We ran RPBE//rev-vdW-DF2 on the elementary step cyclo[CCCHCHCH]* ⟶ CHCHCHCC* on the Al-terminated (10-11) facet of Ni2Al3 and found that its transition-state energy relative to the adsorbed reactant is 2.10 eV. When In0.5Ga0.5As(110) + 8.2 Cl/nm² (adsorbed on the bare surface) (periodic surface cell, 1.46 nm² in area) is calculated with r2SCAN+rVV10 (remark: a rebuilt layer, which a real surface needn't reach; from a provisional projection; the alloy is an ordered stand-in), the ⟨ICOHP⟩ of intact Ga–As back bonds, before modification, surface Ga sites taking up 1 added Cl is -5.43 eV and the mean ICOHP per intact Ga–As back bond in the modified surface, surface Ga carrying 1 added Cl is -4.58 eV. We ran ωB97M-V//r2SCAN+rVV10 on CO adsorbed on hydroxylated m-ZrO2(001), 7.5 bridging OH nm⁻² (intact molecule, surface coverage 0.93 nm^-2) (remark: not checked against measurements) and found that its Ead (negative values indicate attraction to the surface) is -0.34 eV. We ran r²SCAN on B1-phase Al0.75Sc0.25N with Mg occupying 8.33% and Hf occupying 8.33% of cation sites (fully relaxed, single Al28Sc12Hf4Mg4N48 SQS) (remark: the same calculation in r2SCAN+rVV10 missed its lab check) and found that its ΔE relative to wurtzite is 96.3 meV per formula unit. We ran LAK on r2SCAN geometries on an In atom (neighbours O at 2.04, 2.12, 2.15 and 2.30 Å; H at 1.81 Å; nearest metal Ga at 3.25 Å; 1.81 Å from the defect) at interstitial H (charge -1; as H on metal; nearest metals In at 1.8 Å, In at 1.9 Å, Ga at 2.6 Å, Ga at 3.0 Å and Ga at 3.1 Å) in amorphous In-Ga oxide (In:Ga = 1:2) (remark: such values missed their lab check, which had only other elements; a learned potential made the glass; usually not the lowest form at this charge; includes a lasting rearrangement of the glass) and found that its C_Q (e²qQ/h) of ¹¹⁵In is -302 MHz and its electric-field-gradient (EFG) asymmetry η is 0.51. When a substitutional Cu impurity at the Ga site in GaP (charge 0, spin 1, about C3v symmetry, nucleus: P with 4 Ga at 2.36 to 2.37 Å, 5.98 Å from the atom with the most spin, mean of 3 alike) is calculated with r2SCAN on HSE06 geometries (remark: sensitive to the k-mesh; the isotropic part lacks core polarization), the A_iso(³¹P) is 8.00 MHz and the dipolar ³¹P hyperfine coupling T (A∥ = A_iso + 2T) is 4.12 MHz. When subsurface interstitial O under the Ru(10-11) surface (the most weakly bound atom of an adsorbed layer of 10.6 O atoms/nm² (7 per cell), with the others left on the surface, most stable site up to 2.15 Å deep) is calculated with BEEF-vdW on rescaled rev-vdW-DF2 geometries (remark: the same calculation in rev-vdW-DF2 missed its lab check on pure metals; a host atom moved far off its site), the energy relative to the adsorbed state O* is 2.10 eV. We ran PBEsol on r2SCAN+rVV10 geometries on a short-circuited Ag(001)/wurtzite AlN(0001)/Ag(001) capacitor (thickness = 8 cation planes, misfit strain applied to the fcc Ag electrodes, abrupt interfaces and a single domain assumed) (remark: not checked against measurements; the electrode is strained by up to 7.0%; an electrode reconstructed) and found that its E⊥ in the film (normal to the film plane, negative if opposing P) is -7.9 MV/cm. When an interstitial H atom complexed with a N-site vacancy in h-BN in P63/mmc, hexagonal (expt. lattice, Q = 0) is calculated with r²SCAN (remark: the vacancy's electrons may be shared out unevenly), the QTAIM charge of a single B atom 1.2 Å away from the defect centre is 2.09 e, the q_Bader(B) averaged over 2 atoms 1.8 Å from the defect center is 1.49 e, the q_Bader(N) averaged over 2 atoms 2.3 Å from the defect center is -2.22 e, the q_Bader(N) averaged over 2 atoms 2.5 Å from the defect center is -2.19 e, the QTAIM charge of a single B atom 2.7 Å away from the defect centre is 2.22 e and the QTAIM charge of a single B atom 2.8 Å away from the defect centre is 2.22 e. We ran r²SCAN on an O atom (bonded to 2 In and 2 Zn; 2.56 Å from the defect) at two interstitial H from a split H2 (charge 0; as one H on metal and a hydroxyl; the metals nearest to either H are Zn at 1.6 Å, Zn at 1.7 Å, Zn at 2.5 Å, Zn at 2.5 Å and In at 2.7 Å) in a-InZnO (In:Zn = 1:3) (remark: such values missed their lab check; a learned potential made the glass; includes a lasting rearrangement of the glass) and found that its C_Q (e²qQ/h) of ¹⁷O is 5.64 MHz and its electric-field-gradient (EFG) asymmetry η is 0.50. We ran rev-vdW-DF2 on the band of the C-H stretch of CH bonded to two C and W (the highest in wavenumber of 3 such; 2 modes per cell) at the reacting site after the step aniline → NHPh* + H* (aniline dissociates at a bond to H) on bare W(110) (1.1 nm² cell) (remark: such values missed their lab check in r2SCAN+rVV10; the product may have lower forms) and found that its ω_harm (intensity-weighted mean) is 3070 1/cm. When a Co atom (bonded to 5 C; one of 2 alike) of intact adsorbed dicobalt hexacarbonyl tert-butylacetylene on bare, distorted (100) surface of cubic TaN (0.65 nm⁻² coverage) is calculated with r2SCAN on r2SCAN+rVV10 geometries (remark: the thin slab distorts; the surface is metastable, as it has a lower form; a lower magnetic state wasn't used; partly dissociated, with a bond stretched by over 18%), the Bader effective charge of cobalt in the ground state is 0.54 e, the Q_Bader of Co (final state, incl. core-hole charge) is 0.36 e and the Bader electron gain ΔN of the adsorbate in response to core ionization (overestimates the transferred charge) is 0.86. When the reaction Si-O + HCl → Si-Cl + H-O of one molecule with one Si-O bond in a-Si4O5N2 (at one Si–O–Si linkage of 131°, 1.63 Å breaking bond selected for a low-energy saddle point, target Si bonded to 3 O and 1 N, leaving O to 2 Si) is calculated with rev-vdW-DF2 on r2SCAN+rVV10 geometries (remark: barely checked against measurements; a learned potential made the glass; probably about 0.2 eV too low, to judge by coupled cluster on molecules; the attacked bond doesn't fully break), the E(TS) − E(free molecule) − E(empty glass) is 0.49 eV and the ΔE‡ relative to the molecule's lowest minimum beside the bond is 0.90 eV. When a substitutional Ta impurity at the Sn site complexed with a substitutional N impurity at the O site in rutile SnO2 (ground-state structure at each charge state q) is calculated with HSE06 (remark: the pair may not be bound; not checked against measurements), the ΔV_rel (q = +1, EF = EV) is 1.1 Å3 and the relaxation volume at charge +1, Fermi level at the bottom of the conduction band is 9.9 Å3. We ran r²SCAN on an O atom (bonded to 1 Ga and 3 Zn; 2.92 Å from the defect) at an O vacancy (charge +2; the missing O was bonded to 1 Ga and 3 Zn; nearest metals Zn at 1.8 Å, Zn at 2.1 Å, Zn at 2.3 Å, Ga at 2.5 Å and Zn at 3.2 Å) in a-GaZnO (Ga:Zn = 1:5) (remark: such values missed their lab check; a learned potential made the glass) and found that its C_Q (e²qQ/h) of ¹⁷O is -3.38 MHz and its electric-field-gradient (EFG) asymmetry η is 0.34. We ran LAK on r2SCAN geometries on an O atom (bonded to 2 In and 1 Zn; to 3 In and 1 Zn without the defect; 1.64 Å from the defect) at interstitial H (charge -1; as a hydroxyl; nearest metals In at 2.6 Å, Zn at 2.6 Å, In at 2.6 Å, In at 2.9 Å and Zn at 2.9 Å) in a-InZnO (In:Zn = 1:1) (remark: such values missed their lab check; a learned potential made the glass; metals trap two of the electrons, and in HSE06 such forms are almost never as stable as charge +1; includes a lasting rearrangement of the glass) and found that its C_Q (e²qQ/h) of ¹⁷O is 2.06 MHz. We ran r2SCAN on r2SCAN+rVV10 geometries on a free-standing (101) film of 5 cation layers cut from tetragonal (P42/nmc) Hf0.5Zr0.5O2 (indexed on a 3.6 × 3.6 × 5.2 Å cell, Hf and Zr in alternate planes, with 4 × (O added as a peroxide) on each face per 45 Å² cell) (remark: not checked against measurements; the bare film is only metastable; it may have no barrier to the lower form; only metastable) and found that its peroxide formation energy per added O, referenced to the clean slab and O2 (negative = exothermic) is 0.542 eV. When intact adsorbed TiF4 on pristine (001) facet of C54-type TiSi2 (0.64 nm⁻² coverage) is calculated with r2SCAN on r2SCAN+rVV10 geometries (remark: the thin slab distorts; the surface is metastable, as it has a lower form), the adsorbate-modified work function is 4.53 eV. We ran HSE06 on r2SCAN geometries on an O atom (bonded to 2 Ga and 1 Zn; 2.45 Å from the defect) at an O vacancy holding two H (charge 0; as two H on metals; the missing O was bonded to 2 Ga and 1 Zn; nearest metals Zn at 1.7 Å, Ga at 1.9 Å, Ga at 2.1 Å, Ga at 3.1 Å and Zn at 3.3 Å) in a-InGaZnO (In:Ga:Zn = 1:2:1) (remark: such values missed their lab check; a learned potential made the glass) and found that its C_Q (e²qQ/h) of ¹⁷O is -5.07 MHz. When V_O near the a-HfO2/a-SiO2 interface, model 2 (1.2 Å into the amorphous SiO2 from interface 1, total charge 0, reaction: Si-Si + H2 → Si-H + H-Si) is calculated with HISS + transition-state theory with a kT/h prefactor (remark: one path at one site in one model; an end point may not be fully relaxed; may include a change elsewhere in the stack; the path dips below its end; the products have a lower arrangement; not checked against measurements), the log10 kr (s⁻¹, ZPE-corrected, T = 125 °C) is -13.8 and the log10 kr (s⁻¹, ZPE-corrected, T = 400 °C) is -2.6. We ran HSE06 ΔSCF on r2SCAN+rVV10 geometries on a Ga atom (bonded to 3 I, and to O of the surface) of intact adsorbed GaI3 on α-cristobalite SiO2(101) with 4.9 Q³ silanols/nm² (0.61 nm⁻² coverage) (remark: not checked against measurements) and found that its Ga 2p3/2 binding energy shift relative to Ga bonded to 3 I in gas-phase GaI3 is -1.01 eV. We ran r²SCAN on an O atom (bonded to 2 In and 2 Zn; 3.36 Å from the defect) at an O vacancy (charge +2; the missing O was bonded to 3 In and 1 Zn; nearest metals In at 2.2 Å, Zn at 2.4 Å, In at 2.4 Å, In at 2.5 Å and Zn at 2.8 Å) in a-InGaZnO (In:Ga:Zn = 2:1:3) (remark: not checked against measurements; a learned potential made the glass; without the cell's charged background, about 0.2 eV higher per unit of positive charge; with the core hole its sign may differ) and found that its initial-state O 1s core-level shift (CLS) from the mean O binding energy in the defect-free film is 0.38 eV and its initial-state O 1s core-level shift (CLS) from the same atom's binding energy in the pristine structure is 0.09 eV. When Ni substituting for Al at the coincidence interface of Al3Sc(111) with O-terminated α-quartz SiO2(0001) (one solute atom per 0.87 nm², matched at 3:4 surface cells, rotated by 30°, SiO2 strained by 1.7% and 1.7%) is calculated with r²SCAN (remark: this method missed its lab check; an idealized interface, with no sites tried inside the SiO2; the partner has distorted; a lower structure may exist; the conductor would break within itself first; the fracture surfaces are metastable; the bare oxygen-rich face may have a lower form), the Rice-Wang change in work of separation per solute atom, solute on the Al3Sc fracture surface (negative if embrittling) is 1.26 eV and the W_sep(segregated) − W_sep(clean) per unit area, solute on the Al3Sc fracture surface is 0.23 J/m^2. When a Ga atom (bonded to 5 O and 1 H; to 5 O without the defect; 2.02 Å from the defect) at interstitial H (charge -1; as H on metal; nearest metals Ga at 1.6 Å, Ga at 2.0 Å, Ga at 2.7 Å, Ga at 2.9 Å and Ga at 2.9 Å) in amorphous Ga2O3 is calculated with r²SCAN (remark: not checked against measurements; a learned potential made the glass; usually not the lowest form at this charge; without the cell's charged background, about 0.2 eV higher per unit of positive charge; with the core hole its sign may differ), the initial-state Ga 1s core-level shift (CLS) from the mean Ga binding energy in the defect-free film is -0.23 eV and the initial-state Ga 1s core-level shift (CLS) from the same atom's binding energy in the pristine structure is -0.35 eV. We ran RPBE//rev-vdW-DF2 on H2(ads) → 2 H(ads) on acac-covered Mo(110) (1.7 ligands nm⁻²) (1.75 nm² cell, acac: acetylacetonate) (remark: not checked against measurements; the search may have missed a lower arrangement of the layer) and found that its reaction energy for separately adsorbed reactants and products is -1.19 eV. We ran HSE06 on a substitutional Sb impurity at the Y site in cubic Y2O3 (Y site with 6 O ligands, mean bond length 2.28 Å, net spin moment 0 μB when the charge is +2 and 1 μB when it is +1) (remark: one charge is never the lowest (negative U); the host also self-traps holes; such values missed their lab check) and found that its emission FWHM at 0 K for hole capture in charge state +1 is 0.71 eV. We ran HSE06 ΔSCF on r2SCAN+rVV10 geometries on a surface Ti atom (bonded to 5 O, and to C of the adsorbate; 1.5 Å below the adsorbate-free surface's top heavy atom) beside intact adsorbed 1,3-dimethylimidazol-2-ylidene on hydroxylated anatase TiO2(001) surface (4.7 terminal OH/nm²) (0.78 nm⁻² coverage) (remark: the real surface's full reconstruction is left out; at best metastable, as a reacted form is lower; less sure for a transition metal in a compound) and found that its titanium 2p3/2 core-electron binding energy shift (ΔCEBE) from the same level in the substrate is -0.25 eV. We ran DD-PBE0 on HSE06 geometries on C on Al's site next to Mg on Al's site in α-Al2O3 in R-3c (charge +1, spin 1/2, about C1 symmetry, nucleus: Mg with 6 O at 1.94 to 2.27 Å, part of the defect, 1.96 Å from the atom with the most spin) and found that its ²⁵Mg nuclear quadrupole coupling constant is 7.44 MHz and its atomic spin population (Voronoi partitioning) is -0.002 electrons. When an N atom (bonded to 3 H, and to Zn of the surface; donating 2 H bonds to O) of intact adsorbed NH3 on hydroxylated wurtzite ZnO(0001), with 5.6 bridging OH per nm² (coverage 0.92 per nm²) is calculated with r2SCAN+rVV10 (remark: the slab has an unscreened polarization field; a bond of the surface opens), the min. N-H bond distance is 1.01 Å, the longest N–H bond length is 1.04 Å, the N–Zn bond length to the surface is 2.03 Å, the min. donated HB length (H···O) is 1.84 Å and the Δz above the uppermost heavy atom of the adsorbate-free surface is 0.8 Å. We ran rev-vdW-DF2//r2SCAN+rVV10 on the reaction SiH3CH3(g) → SiH2CH3* + H* (dissociative adsorption; SiH2CH3 goes to the P atom and H to the Ge atom) at the two atoms of one dimer (bare Ge and bare P) on clean germanium (001) surface with a 2×1 reconstruction (slab model with a 2.56 nm² lateral cell) (remark: r2SCAN+rVV10 missed its lab check on barriers) and found that its transition-state energy relative to the adsorbed state is 0.47 eV, its TS energy vs. separated reactants is 0.11 eV and its barrier for the reverse reaction is 1.34 eV. We ran rev-vdW-DF2 on the reaction Ir(EtCp)(chd)* → Ir(cyclo[C(CHCH3)CHCHCHCH])(chd)* + H* on Ir(111) precovered with 3.7 NH per nm² (1.61 nm² cell, chd: 1,3-cyclohexadiene) (remark: the layer has a lower arrangement that the search missed; the search may have missed a lower arrangement of the layer) and found that its length of the breaking C-H bond in the transition state is 1.50 Å, its imaginary frequency of the transition state (magnitude, rigid slab) is 881 1/cm, its net charge on the adsorbate at the saddle point (Bader partitioning) is 0.09 e and its ZPE correction to the forward barrier is -0.19 eV. When vanadium diffusing by the vacancy mechanism in CuAl2 in I4/mcm, tetragonal (replacing aluminum, with an aluminum-site vacancy as its partner) is calculated with PBEsol on r2SCAN geometries (remark: not checked against measurements), the impurity–vacancy binding energy (positive if attractive) is 0.53 eV.